According to r²SCAN+rVV10, Mg2Cu [Fddd] has a magnetization M of 0.0 μ_B/atom.

According to r²SCAN+rVV10, BaTe₂O₄F₂·H₂O [C2/c, #15] has a mean refractive index change per unit pressure of 18.77 10⁻³ per GPa, a max. stress optical coefficient (SOC) of 22.3 per TPa, a highest AO figure of merit for longitudinal acoustic waves of 26.46 10⁻¹⁵ s³/kg and a highest value of the Brillouin figure n⁷p²/(ρv) of 271.1 10⁻⁹ m² s/kg.

At the r²SCAN+U level, Rh₃Mn₄O₁₄ [P4₂/mnm, #136] (remark: the magnetic order is undecided) shows a largest atom-resolved magnetic moment of 2.61 μ_B, a volume magnetization μ_0M of 0.17 T, a magnitude of the spin polarization at the Fermi level of 71 % and an energy gain of the FM state over the most stable alternative spin configuration of -2.9 meV per magnetic atom.

At the r²SCAN+U level, V₄Ti₂O₉ [P-3c1, #165] shows a computed minimum vertical gap between the valence and conduction bands of 0.99 eV.

At the PBE0 level, BaSrSiO₃CN₂ [R3c, #161] shows a formation energy of -2.1 eV atom⁻¹.

According to r²SCAN+rVV10, WIn₂N₄ [Fd-3m, #227] has an atomic volume of 13 Å^3/atom.

At the r²SCAN+U level, CuSmO₃ [R-3c, #167] (remark: 4f moments left out) shows a largest atom-resolved magnetic moment of 0.82 μ_B, a volume magnetization μ_0M of 0.00 T and an energy gain of the FM state over the most stable alternative spin configuration of -216 meV per magnetic atom.

At the r²SCAN level, the (120) surface of Na2BiSbSe4 [P21/c] shows a surface energy per unit area of 0.3 J/m^2.

At the r²SCAN level, ZnSc₃H₄ [P4/mmm, #123] shows a magnetization M of 0.0 μ_B/atom.

At the r²SCAN level, Ca2YCu [Cmcm] shows a current spin polarization P (majority minus minority) of 0.00 %, a smallest unscreened plasma frequency for any polarisation direction of 2.83 eV, a largest principal value of the plasma frequency tensor of 3.68 eV, a ρλ of 18.3 10⁻¹⁶ Ω m², a (ρλ)_min (best transport axis) of 15.8 10⁻¹⁶ Ω m² and a ρλ along the worst axis of 24.0 10⁻¹⁶ Ω m².

At the r²SCAN level, Cu4Sn11Te13 [P-3m1] shows an atomic volume of 29 Å^3/atom.

At the GGA-PBEsol level, the (01-11) surface plane of Ga₃Rh₂Li [P-3m1, #164] shows a work function of 4.0 eV.

According to GGA-PBEsol, Al₂NiLa [Cmmm, #65] has a mass per unit volume of 5.26 g/cm3, a signed distance to the hull of all other phases (positive above) of 62 meV atom⁻¹ and a D(E_F) of 0.80 per eV per atom.

At the PBE0 level, scandium oxide [C2/m, #12] shows a formation energy of -3.7 eV atom⁻¹. Experiment gives Sc2O3 (Mn2O3 type, Ia-3) a formation enthalpy of -1908.6 kJ/mol (298 K).

At the G0W0 from r²SCAN level, In3SnO6 [R-3] shows a G0W0 band narrowing at the Fermi level (r2SCAN starting point) of -5 %, a G0W0 occupied bandwidth (r2SCAN starting point) of 3.30 eV and a G0W0 quasiparticle weight at the Fermi level (r2SCAN starting point) of 0.67.

According to r²SCANh, Ga₂Te [P4₁2₁2, #92] has a magnetization M of 0.0 μ_B/atom.